## orthorhombic Nb2B3(010)/cubic SrTiO3(110) interface
r2SCAN+rVV10 results
remark: this method failed a lab check: work of separation
work of separation W_sep: 2.31 J/m2

## Ti2Pd3 on β-Ga2O3(-201)
r²SCAN results
specific interface energy γi: -1.51 J/m2